First-principles data

Formula	System	Method	Result
gas-phase protolysis MoCp2Cl2 + HCOOH → Mo(HCOO)Cp2Cl + HCl	-	ωB97X-D3(BJ)	Mo-O distance (new bond in the first product) 2.09 Å; Mo-O Mayer bond order (new bond in the first product) 0.65; Hirshfeld charge on the Mo in the first product 0.55 e; H-Cl distance (new bond in the second product) 1.28 Å; H-Cl Mayer bond order (new bond in the second product) 0.99
the gas-phase protolysis Mo((CH3)3CN)2(N(CH3)2)2 + H2O2 → Mo((CH3)3CN)2(N(CH3)2)(OOH) + HN(CH3)2	-	ωB97X-D3(BJ)	Mo-O distance (new bond in the first product) 1.96 Å; Mo-O Mayer bond order (new bond in the first product) 0.97; Hirshfeld charge on the Mo in the first product 0.76 e; H-N distance (new bond in the second product) 1.01 Å; H-N Mayer bond order (new bond in the second product) 0.98
homogeneous gas-phase protolytic reaction between MoO2(CH3O)Br and CH3OH producing MoO2(CH3O)2 and HBr	-	ωB97X-D3(BJ)	Mo-O distance (new bond in the first product) 1.85 Å; Mo-O Mayer bond order (new bond in the first product) 0.89; Hirshfeld charge on the Mo in the first product 1.00 e; H-Br distance (new bond in the second product) 1.42 Å; H-Br Mayer bond order (new bond in the second product) 0.99
transition state of the gas-phase ligand exchange MoO2(acac)2 + BH3 → MoH(O)2(acac) + BH2OC(CH3)(CHC(CH3)(O))	singlet path, step 2 of 2; acac: acetylacetonate	ωB97X-D3(BJ)	Mo-O distance (bond that the reaction breaks) 2.34 Å; Mo-O Mayer bond order (bond that the reaction breaks) 0.16; B-H distance (bond that the reaction breaks) 2.06 Å; B-H Mayer bond order (bond that the reaction breaks) 0.12; Mo-H distance (bond that the reaction forms) 1.72 Å; Mo-H Mayer bond order (bond that the reaction forms) 0.83
transition structure of the aqueous acid hydrolysis (H3O⁺) of Mo-O in the MoO2(OH)-OMoO2OH model cluster of MoO3	no further explicit waters, etchant at 1 mol/L, hydrolysis; at this point: Mo-O breaks	B3LYP-D4/C-PCM	Mo-O distance (bond to the leaving group) 2.993 Å; magnitude of the imaginary frequency 31 cm-1